DFT results

HSE06 on r²SCAN geometries gives a Zn atom (bonded to 4 O; to 5 O without the defect; 2.41 Å from the defect) at an O vacancy holding one H (charge +1; as H on metal; the missing O was bonded to 1 In, 1 Ga and 2 Zn; nearest metals Ga at 2.0 Å, Zn at 2.2 Å, Zn at 2.4 Å, In at 3.0 Å and Ga at 3.1 Å) in non-crystalline InGaZnO4 (remark: such values missed their lab check; a learned potential made the glass) a ⁶⁷Zn quadrupole coupling C_Q (eQV_zz/h) of 29.0 MHz.

HSE06 on r²SCAN geometries predicts that a Zn atom (with a share of the trapped electrons; neighbours O at 1.95, 1.99 and 2.11 Å; nearest metal Ga at 2.34 Å; 3.88 Å from the defect) at interstitial H (charge -1; as a hydroxyl; nearest metals Zn at 2.3 Å, Zn at 2.4 Å, Ga at 2.5 Å, Ga at 2.6 Å and In at 2.6 Å) in In-Ga-Zn oxide (amorphous, 3:1:1 metal atomic ratio) (remark: such values missed their lab check; a learned potential made the glass; it may ionize in a larger cell; metals trap two of the electrons, and in HSE06 such forms are almost never as stable as charge +1) has a ⁶⁷Zn quadrupole coupling C_Q (eQV_zz/h) of 22.2 MHz and a quadrupolar asymmetry of 0.83.